Crystal & System & Theory & Remark & Result \\
\hline
Ti_2/Ge(100)-p(2×2), clean, asymmetric dimers & lowest-energy isomer located, incl. any surface reaction & r2SCAN+rVV10 & this method missed its lab check; it reacts with the surface, and a lower structure may well be missing & energy per atom relative to the bulk metal -0.06 eV; binding energy per atom against free atoms (positive if bound) 4.93 eV \\
3-atom W cluster on Si(100)-(2×1):Cl with one Cl on each dimer atom & lowest-energy isomer located, incl. any surface reaction & rev-vdW-DF2 & the same calculation in r2SCAN+rVV10 missed its lab check; it reacts with the surface, and a lower structure may well be missing & energy per atom relative to the bulk metal 1.94 eV; binding energy per atom against free atoms (positive if bound) 6.79 eV \\
a 3-atom Pd cluster on bare InP(110) & lowest form found, including any reaction with the surface & rev-vdW-DF2 & the same calculation in r2SCAN+rVV10 missed its lab check; it reacts with the surface, and a lower structure may well be missing & energy per atom relative to the bulk metal 0.09 eV; binding energy per atom against free atoms (positive if bound) 3.94 eV \\
a 6-atom Co cluster on α-cristobalite SiO2(101) with 2.4 OSiMe3 and 2.4 OH per nm² & lowest form found, unreacted with the surface & rev-vdW-DF2 & the same calculation in r2SCAN+rVV10 missed its lab check; may include a change of the surface itself; an atom lies within the surface; a lower flat form between the capping groups may have been missed; rests on an intact structure that is metastable against reacting with the surface; the flat form may be barely stable, or a saddle; the flat form isn't level & energy per atom relative to the bulk metal 2.24 eV; binding energy per atom against free atoms (positive if bound) 2.93 eV; energy to split into adsorbed clusters of 4 and 2 atoms 3.69 eV; energy to split into adsorbed clusters of 3 and 3 atoms 3.69 eV \\